Computed values

* Ca5Rh2Bi (I4/mcm): DFT-r2SCAN ρ × λ (worst axis) 45.8 ×10⁻¹⁶ Ω m², current spin polarization -3 %
* tetragonal Sr2IrAu3Sn4 (P-4m2): DFT-r2SCAN electronic density of states N(EF) with SO coupling 0.48 per eV per atom
* Ni2Pd6Zn (Fmmm): DFT-r2SCAN Ni 3d orbital occupancy per atom 8.7, Ni 3d-band center vs. EF (occupied states) -1.99 eV, Pd 4d orbital occupancy per atom 9.4, Pd 4d-band center vs. EF (occupied states) -2.77 eV, Zn 3d orbital occupancy per atom 10, Zn 3d-band center vs. EF (occupied states) -7.08 eV
* tetragonal Ni5Zn4Al (P4/mmm): DFT-r2SCAN Ni 3d orbital occupancy per atom 9.0, Ni 3d-band center vs. EF (occupied states) -1.97 eV, Zn 3d orbital occupancy per atom 10, Zn 3d-band center vs. EF (occupied states) -7.47 eV, Al 3p orbital occupancy per atom 2.6, Al 3p-band center vs. EF (occupied states) -4.58 eV
* Ca2RhPtZn (Imm2): DFT-r2SCAN CIELAB lightness 74, a* coordinate in CIELAB color space 1, b* 4, CIELAB chroma 4
* tetragonal Cs2OsCl4F2 (I4/mmm): r2SCAN+rVV10 magnetic moment 0.00 μB/atom
* quadruple perovskite TmCu3Mn4O12 (Im-3): r2SCAN+U ε2 at 0.5 eV excluding the intraband (Drude) term 4.3, ε2 at 0.75 eV excluding the intraband (Drude) term 2.1, ε2 at 1 eV excluding the intraband (Drude) term 1.5, ε2 at 1.25 eV excluding the intraband (Drude) term 1.4, ε2 at 1.5 eV excluding the intraband (Drude) term 1.3, ε2 at 2 eV excluding the intraband (Drude) term 4.0
* orthorhombic Cu2PS3 (Imm2): DFT-r2SCAN N_3d(EF) of Cu in states/(eV·Cu atom) 0.21, N_3p(EF) of P in states/(eV·P atom) 0.11, N_3p(EF) of S in states/(eV·S atom) 0.15
* monoclinic HfPd6Cu2 (C2/m): DFT-r2SCAN average partial charge on hafnium by Bader partitioning 1.83 e, average partial charge on palladium by Bader partitioning -0.34 e, average partial charge on copper by Bader partitioning 0.09 e
* trigonal NaTe3 (P-3c1): r2SCAN+rVV10 energy separation between the two highest valence bands 0.00 eV
* monoclinic C12H17ClFNO (P21): r2SCAN+rVV10 NN H–O separation 0.98 Å, NN H–N separation 1.03 Å, NN C–H separation 1.08 Å, NN C–F separation 1.36 Å, nearest-neighbour C–C distance 1.38 Å, NN H–Cl separation 2.09 Å
* monoclinic C16H20O (P21): r2SCAN+rVV10 effective hole mass parallel to b 0.97 m₀
* monoclinic Cs3ScPu2Te6 (C2/m): r2SCAN+rVV10 energy above the ground-state hull 8 meV atom⁻¹, cohesive energy per atom 3.88 eV per atom, crystallographic density Dx 6.01 g/cm³, DFT+SOC formation energy -1.445 eV per atom
* monoclinic ordered TaGa1.5Al0.5 (C2/m): DFT-r2SCAN stiffness coefficient c44 51.5 GPa, stiffness coefficient c55 47.5 GPa, stiffness coefficient c66 89.4 GPa, stiffness coefficient c15 -6.4 GPa, stiffness coefficient c25 -1.4 GPa, stiffness coefficient c35 10.0 GPa
* orthorhombic KLaZnS3 (Pnma): r2SCAN shifted to the HSE06 gap refractive index na at 589 nm 2.38, refractive index at 589 nm for light polarized along b 2.39, refractive index at 589 nm for light polarized along c 2.34
* hexagonal Sc6PdBi2 (P-62m): DFT-r2SCAN m(Pd) 0.12 Bohr magnetons, m(Bi) -0.04 Bohr magnetons
* monoclinic Tl2Np2PuS6 (C2/m): r2SCAN+rVV10 magnetic moment 0.00 μB/atom
* cubic ordered Cu4Te0.5S2.5 (F-43m): DFT-r2SCAN CIELAB lightness 45, a* coordinate in CIELAB color space -11, b* -15, CIELAB chroma 19
* tetragonal ScNi2Ir (P4/mmm): DFT-r2SCAN electronic density of states N(EF) with SO coupling 0.74 per eV per atom, binding energy per atom relative to free atoms (SOC included) 5.35 eV per atom
* BiPtTe (P213): r2SCAN+rVV10 N_6s(EF) of Bi in states/(eV·Bi atom) 0.084, N_6p(EF) of Bi in states/(eV·Bi atom) 0.28, N_5d(EF) of Pt in states/(eV·Pt atom) 0.44, N_5s(EF) of Te in states/(eV·Te atom) 0.042, N_5p(EF) of Te in states/(eV·Te atom) 0.46
* SrPdZn2 (Cmcm): DFT-r2SCAN NN Pd–Zn separation 2.59 Å, NN Sr–Pd separation 3.03 Å
* MgAg2Ga (Fm-3m): DFT-r2SCAN modulus of rigidity (G) 24.8 GPa, Young's modulus 67.8 GPa, lateral contraction ratio ν 0.37, crystallographic density Dx 7.57 g/cm³, bulk modulus 84.1 GPa, universal elastic anisotropy (AU) 7.2
* Mg2ZnWN4 (I-42m): DFT-r2SCAN absolute value of the nuclear quadrupole coupling constant of nitrogen 0.982 MHz, position of the highest-frequency peak in the nitrogen NQR spectrum 0.742 MHz
* orthorhombic Sc4PtAu3 (Pmm2): DFT-r2SCAN stiffness coefficient c11 126 GPa, stiffness coefficient c12 86.5 GPa, stiffness coefficient c13 83.2 GPa, stiffness coefficient c22 172 GPa, stiffness coefficient c23 108 GPa, stiffness coefficient c33 182 GPa